crystal	symmetry	case	method	remark	result
Sn$_5$S$_2$Se$_2$Te	#160	-	revTPSS	-	theoretical direct band gap 0.269 eV
Ag$_2$Cu$_3$In	#189	-	rSCAN	doubtful: it includes the strain energy of another functional's geometry	ΔH$_f$ 0.09 eV per atom
KRbI$_2$O$_6$	#6	-	r²SCAN	-	mass density 4.318 g/cm3; nearest-neighbor distance averaged over all atoms 2.059 Å; length of lattice vector a 4.487 Å; b-axis length 6.335 Å; unit-cell edge length c 6.418 Å; conventional unit-cell parameter β 90.82 deg
Ba$_4$AsBiO	#107	-	GGA-PBEsol	-	bulk modulus B 36 GPa
ZrPt$_2$SSe$_5$	#8	-	HSE	-	theoretical direct band gap 1.387 eV; m$_h$* (harmonic average over directions) 0.524 m_0
PtNi5	P2/m	-	r2SCAN+rVV10	-	mean atomic volume 11.3 Å3/atom
Fr$_2$TlInCl$_6$	#225	-	PBEsol+D3(BJ)-ATM+SOC	-	m$_h$* (harmonic average over directions) 0.607 m_0; arithmetic mean of the Voigt and Reuss shear moduli 8.67 GPa; Young's modulus (Voigt–Reuss–Hill average) 23.30 GPa; C$_{11}$ 54.16 GPa; C$_{12}$ 10.37 GPa
NaAlS$_2$	#160	-	GGA-PBEsol	-	arithmetic mean of the Voigt and Reuss shear moduli 34.44 GPa; Young's modulus (Voigt–Reuss–Hill average) 87.40 GPa; C$_{11}$ 137.2 GPa; C$_{12}$ 43.79 GPa; C$_{13}$ 22.01 GPa
Pt$_3$Au$_6$ZnHg$_2$	#35	-	r2SCAN+SOC	-	mean density of states in a window of roughly ±0.4 eV centred on E$_F$ 0.318 states/eV per atom
Zr$_2$Ru$_3$PtSi$_3$	#38	-	GGA-PBEsol	-	mean density of states in a window of roughly ±0.2 eV centred on E$_F$ 0.608 states/eV per atom; arithmetic mean of the Voigt and Reuss shear moduli 89.01 GPa; Young's modulus (Voigt–Reuss–Hill average) 235.6 GPa; Voigt-Reuss-Hill Poisson ratio ν$_{VRH}$ 0.323; v$_L$ (polycrystal) 5.999 km s⁻¹; polycrystalline transverse sound velocity 3.065 km s⁻¹
K$_2$Au$_2$SeS$_3$	#38	-	r2SCAN+D3(BJ)	doubtful: it includes the strain energy of another functional's geometry	ΔH$_f$ -0.72 eV per atom
LaAuSn	#186	under biaxial strain of -2% in the (0001) plane	GGA-PBEsol	-	strain energy 10.27 meV atom⁻¹; ⟨σ$_∥$⟩ (tension positive) -3.277 GPa
Ti$_2$WAl	#225	-	rev-vdW-DF2	-	mean density of states in a window of roughly ±0.2 eV centred on E$_F$ 0.700 states/eV per atom; average Fermi velocity 3.135 10⁵ m/s
Ca$_2$CuSnN	#123	-	r²SCAN	-	mean atomic volume 19.9 Å3/atom
In$_5$GaAs$_6$	#21	-	r²SCAN	-	wavenumber of the lowest-lying optical phonon at the Brillouin zone centre (negative if imaginary) 52.88 cm^-1; mean κ$_{lat}$ (T = 300 K) 15.92 W/mK; mean κ$_{lat}$ of the monoisotopic crystal at T = 300 K 15.95 W/mK
ZrTa$_2$N	#129	-	r²SCAN	-	ΔH$_f$ -0.95 eV per atom
Be2Zn2SeS3	C2	-	r²SCAN	-	m$_e$* 0.38 m_0
Si$_4$Ge$_3$Sn	#8	-	GFN1-xTB (tight binding)	without LO-TO splitting	maximum zone-center phonon frequency (no LO-TO splitting) 484 cm^-1
Hf2V3NbN6	P-6m2	-	PET-OMAD-S (machine-learned potential)	without LO-TO splitting	maximum zone-center phonon frequency (no LO-TO splitting) 688 cm^-1
NiZnSn$_2$O$_6$	#146	-	r²SCAN	-	maximum site-projected spin moment 1.695 Bohr magnetons
ZrTiGe$_2$O$_8$	#71	P = 2.5 GPa	GGA-PBEsol	-	theoretical bandgap 1.45 eV
PdCu$_6$Zn	#123	-	GGA-PBEsol	-	bulk modulus B 165 GPa
AgCuZnAl	#216	-	HSE	-	ΔH$_f$ -0.08 eV per atom
Mg$_3$TaN$_3$	#63	-	HSE12s	-	theoretical bandgap 0.17 eV